First-principles data

Task: estimate the HSE06 result for Ga on As's site next to S on As's site in zinc-blende GaAs (F-43m) (charge +1, spin 1, about Cs symmetry, nucleus: As with 4 Ga at 2.45 to 2.47 Å, 4.02 Å from the atom with the most spin, mean of 2 alike) (remark: the ground state is unsure).
Answer: ⁷⁵As nuclear quadrupole coupling constant 16.9 MHz, EFG asymmetry (Vxx − Vyy)/Vzz 0.71, atomic spin population (Voronoi partitioning) 0.065 electrons, Ns↑ − Ns↓ in the atom's PAW sphere 0.002 electrons, p-projected spin magnetization within the atom's PAW sphere 0.036 electrons and Nd↑ − Nd↓ in the atom's PAW sphere 0.001 electrons